{"compound": "Cu2InF8", "space_group": "C2/m", "method": "DFT-HSE06", "theoretical Eg [eV]": 0.00}
{"compound": "NaCaTlPb", "space_group": "F-43m", "method": "DFT-HSE06", "theoretical Eg [eV]": 0.00}
{"compound": "Re3As7", "space_group": "Im-3m", "method": "DFT-HSE06", "theoretical Eg [eV]": 0.00}
{"compound": "AgTaMoO6", "space_group": "P-31c", "method": "DFT-HSE06", "theoretical Eg [eV]": 2.08}
{"compound": "C13H12N2O4", "space_group": "P2_1", "method": "DFT-HSE06", "theoretical Eg [eV]": 3.84}
{"compound": "In2SbP", "space_group": "I-42d", "method": "DFT-HSE06", "theoretical Eg [eV]": 0.76}
{"compound": "NiPt3", "space_group": "Pmmn", "method": "DFT-HSE06", "theoretical Eg [eV]": 0.00}
{"compound": "Hf3MoZn2", "space_group": "Cmmm", "method": "DFT-r2SCAN", "theoretical Eg [eV]": 0.00}